Simulation summary

bare Ru(0001), C atom (bonded to 3 H and Hf, and to 2 Ru of the surface) of intact adsorbed HfCp2Me2, coverage 0.99 per nm² by PBEsol ΔSCF on r2SCAN+rVV10 geometries (remark: not checked against measurements; partly dissociated, with a bond stretched by over 18%) => core-level C 1s binding-energy shift (relative to C bonded to 3 H and Hf in gaseous HfCp2Me2, after adding the adsorbate-free surface's work function) 1.38 eV